| compound | symmetry | functional | VB spin splitting [meV] | α (VB spin splitting) [eV Å] | spin-splitting energy ΔE (CB) [meV] | linear spin-splitting coefficient of the conduction band [eV Å] |
|---|---|---|---|---|---|---|
| potassium palladium sulfide K2PdS2 | Immm | r2SCAN with spin–orbit coupling | 0.00 | 0.00 | 0.00 | 0.00 |